## c-boron nitride, Se at the N position (Se_N), μi = μi(pure element) for every species
r²SCAN with HSE06 band edges results
remark: not converged with the cell's size; not checked against measurements
E_form (EF at midgap): 9.33 eV
equilibrium charge state for a mid-gap Fermi level: 1 e

## ordered In₀.₁₂₅Al₀.₈₇₅N in Cm, interstitial O (Oᵢ), ordered compound, μi set to the pure elements
r²SCAN with HSE06 band edges results
remark: a lower state may be missing; not checked against measurements
E_form (EF at midgap): 0.47 eV

## cubic boron arsenide in F4̄3m, I at the As position (I_As), μi = μi(pure element) for every species
rev-vdW-DF2 with HSE06 band edges results
remark: not checked against measurements
E_form (EF at midgap): 5.55 eV
equilibrium charge state for a mid-gap Fermi level: 1 e

## zinc-blende ZnSe in F4̄3m, Mn at the Zn position (Mn_Zn), μi = μi(pure element) for every species
DFT-HSE06 results
remark: a hybrid suits this metal reservoir poorly; not checked against measurements
E_form (EF at midgap): -0.77 eV
equilibrium charge state for a mid-gap Fermi level: 0.00 e
E_f(q = 0, EF = E_VBM): -0.77 eV